{"formula": "lutetium oxide (LuO₂)", "sg": "#12", "case": "(010) surface plane, 5.3 Å film", "xc": "TASK", "ionisation energy [eV]": 3.5}
{"formula": "Ti2Sn", "sg": "P63/mmc", "case": "(10-10) surface, 12.2 Å film", "xc": "PBEsol", "remark": "doubtful", "D(E) averaged from about 0.2 eV below to about 0.2 eV above EF [states/eV per atom]": 1.097}